O-decorated 52.2° Σ75 (3 -4 0)/(2 -11 10) asymmetric GB of CsCl-structured NiAl, lowest-lying configuration found, 1.63 solute atoms nm⁻²
functional: LAK + Landauer transport
remark: the same calculation in r2SCAN missed its lab check on pure metals' clean boundaries; the solute changed the boundary's structure; a lower structure may exist; may depend on the cell's size; may not be converged
solute contribution to the specific grain boundary resistance: 0.161 fΩ m²
specific resistance: 0.938 fΩ m²
R̄ (incident from (3 -4 0) grain): 48.9 %
R̄ (incident from (2 -11 10) grain): 49.4 %
Landauer conductance per unit area: 0.5237 ×10¹⁵ S/m²

InGaZnO4 (P2/m), interstitial F, Ga and Zn ordered in rows, charge 0, spin 1/2, about Cs symmetry, nucleus: O with 2 Ga at 1.81 to 2.00 Å, with the most spin
functional: HSE06
principal component of A(¹⁷O) with the smallest absolute value: 58.6 MHz
intermediate-magnitude principal value of the ¹⁷O hyperfine tensor: 59.1 MHz
largest-magnitude principal value of the ¹⁷O hyperfine tensor: -219 MHz
core correction A_1c to the ¹⁷O Fermi-contact hyperfine coupling: 80.3 MHz

bare W(110) surface, HfCl4 adsorbed on a full inhibitor layer of benzaldehyde (bound by benzaldehyde → C7H5O* + ½ H2; 2.0 per nm²), 10 Pa gas pressure, 1.48 nm² cell
functional: transition-state theory on rev-vdW-DF2//r²SCAN+rVV10
remark: not checked against measurements; the inhibitors move aside, over an unknown barrier; with estimated vibrations
common logarithm of the fraction of sites occupied by the intact molecule at equilibrium at 250 °C, disregarding reactions: -3.0

AlCl3I(ads) → AlCl3(ads) + I(ads) on Al-terminated Al3Ta(110)
functional: harmonic transition-state theory on r²SCAN+rVV10//rev-vdW-DF2
remark: the same calculation in rev-vdW-DF2 missed its lab check on barriers
log10 of the forward rate coefficient in s⁻¹ at 200 °C: 6.3
log10 of the forward rate coefficient in s⁻¹ at 300 °C: 7.4
log10 of the forward rate coefficient in s⁻¹ at 400 °C: 8.1
log10 of the site-normalized backward rate constant in s⁻¹ at unit coverages, 300 °C: -1.8

gaseous NbF4(NHMe), name: tetrafluoro(methylamido)niobium
functional: binary-encounter-Bethe (BEB) theory on Hartree-Fock orbitals with an ωB97M-V threshold
remark: not checked against measurements; Hartree-Fock's electronic state may differ from DFT's
total electron-impact ionization cross section at 100 eV: 11.4 Å²
total electron-impact ionization cross section at 200 eV: 10.3 Å²
total electron-impact ionization cross section at 500 eV: 6.67 Å²
total electron-impact ionization cross section at 1000 eV: 4.22 Å²

H interstitial in amorphous In-Zn-O (In:Zn = 1:5), structure 6, 150 atoms per cell
functional: HSE06
remark: a learned potential made the glass; the activation energy is too high, to judge by measurements; the highest saddle's energy is only estimated
percolation threshold energy for long-range hopping above the most stable site, charge state +1: 1.02 eV

(-111)-oriented monoclinic HfO2 after surface hydroxylation (2.3 × 10¹⁴ terminal and 2.3 × 10¹⁴ bridging OH groups/cm²), C atom (in C4H13HfN2; bonded to 3 H and N; one of 4 alike) of the adsorbed product of the step O-Hf(NMe2)3* → O-HfH(NMe2)2* + MeN=CH2 (earlier: Hf(NMe2)4 binds at O-H and loses NMe2 as HNMe2), 0.76 nm⁻² coverage
functional: r²SCAN+rVV10
remark: the product may have lower forms
smallest bonded C–H distance: 1.09 Å
C-H bond length (max): 1.10 Å
C–N bond length: 1.45 Å
vertical position with respect to the top non-H surface atom prior to adsorption: 3.5 Å

gas-phase reaction SiHMe(OEt)2 → Si(OEt)2 + CH4
functional: transition-state theory on ωB97M(2)//PBE0-D3(BJ)
remark: not checked against measurements
log10 of the high-pressure-limit rate constant in s⁻¹ at 200 °C: -27.1
log10 of the high-pressure-limit rate constant in s⁻¹ at 300 °C: -20.1
log10 of the high-pressure-limit rate constant in s⁻¹ at 400 °C: -15.1

aqueous oxidation of the Si-H bond of Si(AsH2)(SiH3)(OH)-H (a cluster model of silicon with arsenic) by peracetic acid, 3 extra explicit waters, c(etchant) = 1 mol/L, oxidation in one step
functional: PBE0-D3(BJ)/SMD//B3LYP-D4
remark: this method missed its lab check
ΔG_RC relative to isolated reactants (T = 25 °C): 13.2 kJ/mol
Gibbs energy of the transition state relative to the separated reactants (Si-O forms, H-O forms, Si-H breaks, O-O breaks and H transfer, 25 °C): 94.2 kJ/mol
Gibbs free energy of the product complex relative to the separated reactants at 25 °C: -426.3 kJ/mol

unsupported 8-cation-layer Hf0.5Zr0.5O2 (112) slab cleaved from the tetragonal P42/nmc phase, Miller indices referred to a 3.6 × 3.6 × 5.2 Å cell, alternating Hf and Zr planes, 1 HF adsorbed per 37 Å² cell on each surface
functional: one-shot HSE06 on r²SCAN+rVV10 orbitals and geometries
remark: not checked against measurements; it may have no barrier to the lower form; sensitive to the arrangement of H; only metastable; the k-mesh can miss a band edge
IP (surface with the higher vacuum level): 9.08 eV
E_vac − E_VBM at the surface with the lower E_vac: 8.98 eV
χ (face with higher E_vac): 3.34 eV
lower-vacuum-level-side electron affinity: 3.24 eV
calculated energy band gap (counting any surface states): 5.74 eV

In-Ga-Zn oxide (amorphous, 1:3:6 metal atomic ratio), O atom (neighbours Ga at 1.84 Å (which has 4 O), Zn at 1.94 Å (5 O), Zn at 2.31 Å (5 O), In at 2.34 Å (6 O)), quenched, defect-free, sample ID 1
functional: HSE06 ΔSCF on r²SCAN geometries
remark: not checked against measurements; a learned potential made the glass
ΔE_B(O 1s) with respect to the pristine-film O average: -0.06 eV

elementary step CHCHCCHC* + O* → CCHCCHC* + OH* on Rh(111)
functional: rev-vdW-DF2
C-H bond length in the transition state (breaking bond): 1.43 Å
length of the forming H-O bond in the transition state: 1.20 Å
magnitude of the imaginary vibrational wavenumber at the saddle point, slab kept rigid: 1491 cm^-1
net Bader charge of the adsorbate at the transition state: -1.24 e
ΔE_ZPE‡ for the forward reaction: -0.15 eV

aqueous conversion of [Cu(C3H5O3)(H2O)4]⁺ (octahedral, doublet, ligand bound by 1 alcohol OH and 1 carboxyl O, protonated at coordinated alcohol O) to [Cu(C3H5O3)(H2O)3]⁺ (square pyramidal, doublet, ligand bound by 1 alcohol OH and 1 carboxyl O, protonated at coordinated alcohol O), balanced by liquid water; ligand, in any protonation state: L-lactate
functional: ωB97M-V/SMD//B3LYP-D4 with no outer waters
remark: not checked against measurements
ΔG°(25 °C): 1.4 kJ/mol

amorphous Ga2O3, Ga atom (bonded to 5 O; 3.21 Å from the defect) at an O vacancy (charge +2; the missing O was bonded to 3 Ga; nearest metals Ga at 1.8 Å, Ga at 2.2 Å, Ga at 2.4 Å, Ga at 2.4 Å and Ga at 3.2 Å)
functional: r2SCAN
remark: not checked against measurements; a learned potential made the glass; includes a lasting rearrangement of the glass; without the cell's charged background, about 0.2 eV higher per unit of positive charge; with the core hole its sign may differ
Ga 1s BE shift (initial state only) vs. mean Ga BE of the defect-free film: 0.17 eV
initial-state Ga 1s core-level shift (CLS) from the same atom's binding energy in the pristine structure: 0.32 eV

AlN(10-10), with one NH2 on each top Al and one H on each top N, reaction N-H* + N-Hf(NH2)3* → (N)2Hf(NH2)2* + NH3 (condensation; following N-H* + HfCl4 → N-HfCl3* + HCl and then N-HfCl3* + NH3 → N-HfCl2(NH2)* + HCl and then N-HfCl2(NH2)* + NH3 → N-HfCl(NH2)2* + HCl and then N-HfCl(NH2)2* + NH3 → N-Hf(NH2)3* + HCl; the grafted Hf is bonded to one NH and one NH2 of the surface), 0.93 nm² cell
functional: transition-state theory on RPBE//r²SCAN+rVV10
remark: not checked against measurements; the products lie above the transition state
log10 of k in 1/s for the activated step at a temperature of 100 °C: 5.1
log10 of k in 1/s for the activated step at a temperature of 200 °C: 6.6
log10 of k in 1/s for the activated step at a temperature of 300 °C: 7.5
log10 of k in 1/s for the activated step at a temperature of 400 °C: 8.2

IrAl (Pm-3m)
functional: RPBE on rescaled r²SCAN geometries
remark: not checked against measurements
bulk Sharvin conductance per unit area in the [001] direction at room temperature: 0.345 ×10¹⁵ S/m²

Pca2₁ Hf0.5Zr0.5O2 with Gd on 12.5% and Ta on 12.5% of the cation sites, unstressed, one Hf12Zr12Gd4Ta4O64 SQS, uniform polarization inversion, SA-type oxygen displacement across the cation planes, Pbcm structure on the path
functional: r²SCAN+rVV10
remark: 4f levels left out
transition-state volume per cation: 33.38 Å³
calculated energy band gap (at the transition state): 3.95 eV

the gas-phase dissociative ionization e⁻ + RhCp(CO)(N2) → Rh(CO)(N2)⁺ + Cp + 2 e⁻
functional: r²SCAN-D4//ωB97X-D3(BJ)
remark: not checked against measurements
0 K thermochemical threshold energy: 11.20 eV

reaction MoCp(CO)2* → MoCp(CO)* + CO* on Mo(111)
functional: rev-vdW-DF2
remark: this method missed its lab check; the saddle has no imaginary mode on a rigid slab
activation barrier relative to the adsorbed reactant: 0.30 eV

gas-phase ion-pair formation e⁻ + SbH(NHMe)2 → SbH(NHMe)⁻ + NHMe⁺ (rearranged) + e⁻
functional: PBE0-D3(BJ)//ωB97X-D3(BJ)
remark: not checked against measurements
0 K thermochemical threshold energy: 7.39 eV

beta-Si3N4, Au interstitial, at the energy minimum of the migration path
functional: r2SCAN
remark: not checked against measurements
V_rel (q = +1, E_F = VBM): 4.9 Å³
relaxation volume in charge state +1 with the Fermi level at the conduction band minimum: 7.2 Å³

hydroxyl-covered (0001) face of alpha-Al2O3 with 15.3 bridged OH groups/nm², band of the Al-O stretch of OH bonded to two Al (mixed with the motion of the slab's own bonds; one mode per cell) at the reacting site after the step O-HfCl3* + H2O → O-HfCl2(OH)* + HCl (earlier: HfCl4 binds at O-H and loses Cl as HCl), cell area 1.4 nm²
functional: rev-vdW-DF2
remark: such values missed their lab check in r2SCAN+rVV10; the product may have lower forms; less sure, as it couples to atoms that were held
wave number (harmonic): 684 cm^-1

SiO2(101) (α-cristobalite, 4.9 single silanols/nm²), band of the rock of SiH2 bonded to two O (mixed with the bend of OH bonded to Si; one mode per cell) at the reacting site after the step O-SiH3* + H2O → O-SiH2(OH)* + H2 (earlier: SiH3(NiPr2) binds at O-H and loses NiPr2 as HNiPr2), cell area 1.6 nm²
functional: r²SCAN+rVV10
remark: not checked against measurements; the product may have lower forms
IR intensity per cell with the field normal to the surface: 0.0 km/mol

coincidence interface of Cu(111) with Si-terminated 3C-SiC(111), 13:9 heterointerface supercell, azimuthal angle 13.9°, misfit strain of -1.4% and -1.4% accommodated in SiC
functional: r2SCAN
remark: an idealized interface
shortest Cu-C distance across the interface: 2.81 Å
shortest Cu-Si distance across the interface: 2.33 Å